With DFT-LDA, we obtain for WRhNi2 (P4/mmm, No. 123) a density of states within about 0.2 eV of the Fermi level of 1.358 states/eV per atom and a mean Fermi velocity of 2.155 10⁵ m/s.
With DFT (PBEsol), we obtain for TiPtSi2 (Pmmm, No. 47) (-3% uniaxial strain along [010]) a density of states within about 0.2 eV of the Fermi level of 0.538 states/eV per atom, a mean Fermi velocity of 4.753 10⁵ m/s, an energy relative to the unstrained cell of 1.816 meV/atom and a uniaxial stress, positive in tension of -1.170 GPa.
Calculations on TaMo2B2 (P4/mbm, No. 127) (+2.4% biaxial strain in the (001) plane) with WC yield a density of states within about 0.2 eV of the Fermi level of 0.571 states/eV per atom.
With BEEF-vdW, we obtain for 3R-tantalum disulfide (-0.5% biaxial strain in the (0001) plane) a density of states within about 0.2 eV of the Fermi level of 0.797 states/eV per atom, a mean Fermi velocity of 2.505 10⁵ m/s, an energy relative to the unstrained cell of 0.829 meV/atom and a mean in-plane stress, positive in tension of -1.207 GPa.
With vdW-DF, we obtain for Y2ZnN (Cmcm, No. 63) a density of states within about 0.2 eV of the Fermi level of 0.471 states/eV per atom.
Calculations on In5AsSb4 (R3m, No. 160) with r2SCAN meta-GGA yield a density of states within about 0.2 eV of the Fermi level of 0.036 states/eV per atom.
With r2SCAN meta-GGA, we obtain for Zr3MoCo2Cu2 (P4mm, No. 99) a density of states within about 0.2 eV of the Fermi level of 0.614 states/eV per atom, a shear modulus (Hill average) of 46.13 GPa, a Young's modulus (Hill average) of 125.7 GPa, an elastic constant C11 of 230.2 GPa, an elastic constant C12 of 99.64 GPa and an elastic constant C13 of 132.0 GPa.
With r²SCAN+D3(BJ), we obtain for VTiNbS6 (Cm, No. 8) (-0.75% uniaxial strain along [010]) a density of states within about 0.2 eV of the Fermi level of 0.189 states/eV per atom, a spin polarisation near the Fermi level of 57.21 % and a largest spin moment on one atom of 1.234 μB.
With r2SCAN meta-GGA, we obtain for SrMgAg4Sn2 (R-3m, No. 166) a density of states within about 0.2 eV of the Fermi level of 0.269 states/eV per atom.
Calculations on PtCo3 (Pm-3m, No. 221) with r2SCAN meta-GGA yield a density of states within about 0.2 eV of the Fermi level of 0.756 states/eV per atom, a spin polarisation near the Fermi level of -64.73 % and a largest spin moment on one atom of 2.070 μB.
With HSE06 hybrid DFT, we obtain for La4IrRh3Au2 (Cm, No. 8) (+2.25% uniaxial strain along [100]) a density of states within about 0.2 eV of the Fermi level of 0.428 states/eV per atom, an energy relative to the unstrained cell of 2.374 meV/atom and a uniaxial stress, positive in tension of 1.396 GPa.
Calculations on Ca6In2O (Fm-3m) (+1% biaxial strain in the (110) plane) with PBEsol+D3(BJ) yield a density of states within about 0.2 eV of the Fermi level of 1.062 states/eV per atom.